Simulation summary

- amorphous Hf<sub>0.53</sub>Al<sub>0.34</sub>Sr<sub>0.13</sub>O<sub>0.746</sub>N<sub>0.636</sub>: r2SCAN+rVV10 (remark: a learned potential made the glass) specific heat capacity in the harmonic approximation at 100 K 0.132 J g⁻¹ K⁻¹, specific heat capacity in the harmonic approximation at 150 K 0.195 J g⁻¹ K⁻¹, specific heat capacity in the harmonic approximation at 200 K 0.247 J g⁻¹ K⁻¹, specific heat capacity in the harmonic approximation at 250 K 0.288 J g⁻¹ K⁻¹, specific heat capacity in the harmonic approximation at room temperature 0.319 J g⁻¹ K⁻¹, specific heat capacity in the harmonic approximation at 400 K 0.360 J g⁻¹ K⁻¹